| Formula | Symmetry | Method | ΔH_f [eV atom⁻¹] |
|---|---|---|---|
| Pu2C3-type Th₂C₃ | - | r2SCAN meta-GGA | -0.38 |
| PaSe₂I₂ | C2/m | r2SCAN+rVV10 | -1.10 |